At the r²SCAN level, KSrLaWO6 in P42/nnm shows a ΔH_f of -2.88 eV/atom.
According to r²SCAN, Fe7Co4Ga in P4/mmm has a ΔH_f of -0.17 eV/atom.
At the r²SCAN level, hexagonal Ni3N shows a ΔH_f of 0.03 eV/atom.
According to r²SCAN, tetragonal CaGa2Te4 in I422, no. 97 has a ΔH_f of -0.80 eV/atom.
At the r²SCAN level, orthorhombic Mg2Ni2Sn in Immm, no. 71 shows a ΔH_f of -0.18 eV/atom.
At the r²SCAN level, tetragonal ZrTi2Ge in I-4, no. 82 shows a ΔH_f of -0.49 eV/atom.
At the r2SCAN+U level, MnSb2O6 in P-31m shows a ΔH_f of -1.76 eV/atom.
At the r²SCAN level, triclinic Ca2ZrTiSi2O10 in P-1, no. 2 shows a ΔH_f of -3.38 eV/atom.
At the r²SCAN level, tetragonal Sr3ZnON2 in P4/mmm, no. 123 shows a ΔH_f of -1.36 eV/atom.
According to r²SCAN, cubic Ti6SnSb in Pm-3, no. 200 has a ΔH_f of -0.39 eV/atom.
According to r2SCAN+rVV10, rock-salt LaAs has a ΔH_f of -1.83 eV/atom. Measurements on LaAs (Fm-3m) find a formation enthalpy of -73 kcal/mol, or -1.58 eV/atom (NaCl structure).
At the r2SCAN+rVV10 level, rhombohedral Bi2SeS2 in R-3m, no. 166 shows a ΔH_f of -0.41 eV/atom.
According to r²SCAN, CaZrAs2 in I41/amd has a ΔH_f of -1.34 eV/atom.
At the r2SCAN+rVV10 level, monoclinic KLiZnO2 in C2/m, no. 12 shows a ΔH_f of -1.75 eV/atom.
According to r²SCAN, orthorhombic Y3Ag2Ga9 in Immm, no. 71 has a ΔH_f of -0.49 eV/atom.
According to r²SCAN, Rb2LiAlF6 in Fm-3m has a ΔH_f of -3.45 eV/atom.
At the r2SCAN+rVV10 level, monoclinic LiZnGaSe3 in Cm, no. 8 shows a ΔH_f of -0.95 eV/atom.
According to rev-vdW-DF2, hexagonal Ca2Ga2Br in P63/mmc, no. 194 has a ΔH_f of -0.98 eV/atom.
According to r²SCAN, Bi12AlO20 in I23 has a ΔH_f of -1.40 eV/atom.
At the r2SCAN+U level, monoclinic NaCaMnTiSi2O8F in P21/c, no. 14 shows a ΔH_f of -3.10 eV/atom.
According to vdW-DF-cx, rhombohedral Ca2N in R-3m, no. 166 has a ΔH_f of -0.89 eV/atom.
At the r²SCAN level, orthorhombic Na3Hg4Tl2 in Cccm, no. 66 shows a ΔH_f of -0.24 eV/atom.
At the r2SCAN+U level, monoclinic TlCrP2O7 in P21/c, no. 14 shows a ΔH_f of -2.35 eV/atom.
At the r2SCAN+rVV10 level, GaSiAs in Imm2 shows a ΔH_f of -0.24 eV/atom.
According to r2SCAN+rVV10, MnP-type ZrTe in Pnma has a ΔH_f of -1.04 eV/atom.
According to r²SCAN, Ti2NbBi in P4/mmm has a ΔH_f of -0.17 eV/atom.
According to r²SCAN, Ti2TaC in C2/m has a ΔH_f of -0.48 eV/atom.
According to r²SCAN, hexagonal ReRu3 in P63/mmc, no. 194 has a ΔH_f of -0.09 eV/atom.
At the r2SCAN+U level, monoclinic Li11FeW7O28 in Cm, no. 8 shows a ΔH_f of -2.29 eV/atom.
According to r2SCAN+rVV10, orthorhombic BiSc3Te2 in Immm, no. 71 has a ΔH_f of -1.15 eV/atom.
At the r²SCAN level, rhombohedral IrCu in R-3m, no. 166 shows a ΔH_f of 0.09 eV/atom.
According to r2SCAN+rVV10, monoclinic AgZn2GaSe4 in Cm, no. 8 has a ΔH_f of -0.62 eV/atom.